Simulation summary

Calculations on the initial uptake of MoF6 with no inhibitor on clean Cu(100) vs. a-Si3N4, σ(NH2) = 4.3 nm⁻², σ(NH) = 4.3 nm⁻² (precursor pressure at the surface 10 Pa) with transition-state theory on r²SCAN+rVV10 (no better than guessing on published processes) (remark: this method missed its lab check on sticking probabilities; first steps on ideal surfaces, not a film's selectivity; one patch of a glass that a learned potential made; the limits are for a further step that takes 1 s or no time; the slab has a lower form; this approach missed its lab check on selectivity; uptake on Cu(100) may be too high) yield a log10 uptake-rate ratio, Cu(100) over Si3N4, at 400 °C (lower bound) of -2.6, a log10 uptake-rate ratio, Cu(100) over Si3N4, at 550 °C (lower bound) of -3.9, an upper limit of the common logarithm of the uptake rate on Cu(100) divided by that on Si3N4, 400 °C of 1.0 and an upper limit of the common logarithm of the uptake rate on Cu(100) divided by that on Si3N4, 550 °C of 1.7.